Calculated properties

compound; space group; case; theory; remark; formation enthalpy [eV]
monoclinic Cs₂MnTe₂; C2/c, No. 15; neutral H at an interstitial site, 30-atom cell, μi = μi(pure element); r²SCAN+rVV10; doubtful: it includes the strain energy of another functional's geometry; 1.0
trigonal Cd₃S₂Se; P3m1, No. 156; neutral vacant S site (site 1 of 2), 54-atom cell, μi = μi(pure element); PET-OMat-S (machine-learned potential); -; 2.7
tetragonal Y₂RhZn; P4/mmm, No. 123; neutral Rh-on-Zn antisite, 32-atom cell, μi = μi(pure element); SevenNet-0 (machine-learned potential); -; -0.8
trigonal ordered Ga₀.₅Al₀.₅BN₂; P3m1, No. 156; neutral Al-on-B antisite (4-fold site), 32-atom cell, μi = μi(pure element); PBE; doubtful: it includes the strain energy of another functional's geometry; -0.5
monoclinic ordered Sn₀.₂Si₀.₃Ge₀.₅; Cm, No. 8; neutral Ge-on-Si antisite (site 1 of 2), 30-atom cell, μi = μi(pure element); AM05; doubtful: it includes the strain energy of another functional's geometry; -0.1
Ta2NbN3; R32; neutral N vacancy, 24-atom cell, from the pure elements; rSCAN; doubtful: it includes the strain energy of another functional's geometry; 5.1
rhombohedral B₂NP; R3m, No. 160; neutral B-on-N antisite, 28-atom cell, μi = μi(pure element); PBEsol; -; 2.1
trigonal In₂AlN₃; P3m1, No. 156; neutral In-on-Al antisite (site 1 of 2), 36-atom cell, μi = μi(pure element); PBE+D3; doubtful: it includes the strain energy of another functional's geometry; 2.1
A15 Nb₃Ga; -; neutral vacant Nb site, niobium-rich, 32 atoms/cell; r²SCAN+SOC; doubtful: it includes the strain energy of another functional's geometry; 1.9
GaSe; -; neutral vacant Ga site in a sheet, selenium-rich, 36 atoms/cell; PBEsol; -; 1.7
hexagonal MnNiP; P6̄2m, No. 189; neutral P-on-Mn antisite, 27-atom cell, μi = μi(pure element); PET-OMat-S (machine-learned potential); -; 2.4
M'-type YTaO₄; -; neutral Y-on-Ta antisite, 24-atom cell, μi = μi(pure element); PBEsol; doubtful; 4.2
trigonal NbMo₃CN₃; P3m1, No. 156; neutral Nb-on-Mo antisite (site 1 of 3), 32-atom cell, μi = μi(pure element); LDA; doubtful: it includes the strain energy of another functional's geometry; -1.6
SnC; P63mc; neutral Sn vacancy (site 2 of 2), 32-atom cell, Sn-rich; PBEsol; -; 6.2
cubic Hf₄Co₇Ge₆; Im3̄m, No. 229; neutral vacant Co site (4-fold site), 34-atom cell, μi = μi(pure element); PBE; doubtful: it includes the strain energy of another functional's geometry; 1.4
trigonal TiSn₂S₃Se₃; P3m1, No. 156; neutral vacant Se site (site 3 of 3), 36-atom cell, μi = μi(pure element); r2SCAN; doubtful: it includes the strain energy of another functional's geometry; 1.5
orthorhombic AlP; Imm2, No. 44; neutral Cu at an interstitial site, Al-rich chemical potentials, 32 atoms per supercell, biaxial ε∥ = +0.8% in (110); PBE; -; 1.8
CsCl-type IrAl; -; neutral Al-on-Ir antisite, aluminum-rich, 64 atoms/cell; r2SCAN; -; 0.2
monoclinic LiAuI₄; P2₁/c, No. 14; neutral Li-on-Au antisite, 24-atom cell, μi = μi(pure element); MACE-MPA-0+D3(BJ) (machine-learned potential); -; -1.6
monoclinic ordered In₀.₆Al₀.₄P₀.₆As₀.₄; Cm, No. 8; neutral vacant In site (site 1 of 3), 30-atom cell, μi = μi(pure element); PBEsol+D3(BJ); doubtful: it includes the strain energy of another functional's geometry; 3.9
orthorhombic ScAl₂N₃; Immm, No. 71; neutral Sc-on-Al antisite, 30-atom cell, μi = μi(pure element); LDA; doubtful: it includes the strain energy of another functional's geometry; -1.3
trigonal Si₃CGe₂; P3m1, No. 156; neutral vacant C site, 24-atom cell, μi = μi(pure element); PBE; doubtful: it includes the strain energy of another functional's geometry; -1.4
rock-salt SnTe; -; neutral vacant Sn site, tin-rich, 32 atoms/cell; PBEsol; doubtful; 1.1
hexagonal ordered In₀.₅Ga₀.₅S; P6̄m2, No. 187; neutral vacant Ga site, 32-atom cell, μi = μi(pure element); PBE+D3(BJ); -; 3.2